DFT results

orthorhombic Tl3VO4 (Imm2) was studied in r2SCAN, where its mean vibrational wavenumber of the Tl sublattice equals 52 cm-1, its mean vibrational wavenumber of the V sublattice equals 402 cm-1 and its mean vibrational wavenumber of the O sublattice equals 357 cm-1. Within r2SCAN, rhombohedral La2MgPdO6 (R-3) (300 K) is found to have a median MFP of heat-carrying phonons of 1.7 nm, a median heat-carrier speed of 2.1 km/s and a thermal-conductivity-weighted median phonon lifetime of 0.97 ps.